DFT results

r2SCAN meta-GGA gives cubic perovskite BaGeO3 (Pm-3m) (at 8 GPa) a unit-cell edge length a of 3.865 Å, a crystallographic density Dx of 7.422 g cm⁻³, a mean nearest-neighbor separation of 2.092 Å, a distance from germanium to the closest atom in its first coordination shell of 1.932 Å, a maximum first-shell Ge–neighbour separation r_max of 1.932 Å and a volume change of -4.228 %. In experiments on BaGeO3 (hexagonal) at ambient pressure, the density is 4.73 g/cm³.

GGA-PBE predicts that ScCdInO4 (R3m) (at p = 6 GPa) has a unit-cell edge length a of 3.449 Å, a lattice constant c of 27.85 Å, a crystallographic density Dx of 5.837 g cm⁻³, a mean nearest-neighbor separation of 2.105 Å, a distance from scandium to the closest atom in its first coordination shell of 1.992 Å and a maximum first-shell Sc–neighbour separation r_max of 2.122 Å.

r2SCAN meta-GGA gives Nb3AsP2 (Cm) (biaxially strained by +1% in the (010) plane) a unit-cell edge length a of 12.16 Å, a unit-cell parameter b of 3.360 Å, a lattice constant c of 10.19 Å, a crystallographic density Dx of 6.905 g cm⁻³, a mean nearest-neighbor separation of 2.559 Å and a distance from phosphorus to the closest atom in its first coordination shell of 2.531 Å.

GGA-PBEsol gives an atomically thin sheet of ordered WSe0.5Te1.5 a unit-cell edge length a of 3.389 Å, a unit-cell parameter b of 6.097 Å, a mean nearest-neighbor separation of 2.674 Å, a thickness t measured between outermost atomic centres of 4.165 Å, a distance from tellurium to the closest atom in its first coordination shell of 2.690 Å and a maximum first-shell Te–neighbour separation r_max of 2.786 Å.

GGA-PBEsol predicts that AlTaO4 (Pnc2) has a unit-cell edge length a of 4.839 Å, a unit-cell parameter b of 4.589 Å, a lattice constant c of 5.455 Å, a crystallographic density Dx of 7.455 g cm⁻³, a mean nearest-neighbor separation of 1.891 Å and a shortest distance between aluminum and a neighbouring atom of 1.858 Å. When AlTaO4 (alumotantite, Pbcn) is measured, the density is 7.47 g/cm³.

GGA-PBEsol predicts that NaLi6Sc (R-3m) has a unit-cell edge length a of 4.978 Å, a lattice constant c of 24.54 Å, a crystallographic density Dx of 1.036 g cm⁻³ and a mean nearest-neighbor separation of 2.973 Å.

GGA-PBEsol gives MnCoNi2 (Pmmm) (+0.5% uniaxial strain along [100]) a unit-cell edge length a of 2.474 Å, a unit-cell parameter b of 3.495 Å, a lattice constant c of 4.943 Å, a crystallographic density Dx of 8.984 g cm⁻³, a mean nearest-neighbor separation of 2.442 Å and a distance from cobalt to the closest atom in its first coordination shell of 2.459 Å.

r2SCAN meta-GGA predicts that Ag2I3 (R-3c) (at p = 1.5 GPa) has a unit-cell edge length a of 7.302 Å, a lattice constant c of 20.12 Å, a crystallographic density Dx of 6.398 g cm⁻³, a mean nearest-neighbor separation of 2.934 Å, a distance from silver to the closest atom in its first coordination shell of 2.934 Å and a maximum first-shell Ag–neighbour separation r_max of 2.963 Å.